[RPBE] bulk diffusion of P in Rh (remark: the same calculation in r2SCAN missed its lab check): migration energy of the P–vacancy pair on Rh sites = 0.66 eV, migration barrier of the P interstitial or interstitialcy = 1.97 eV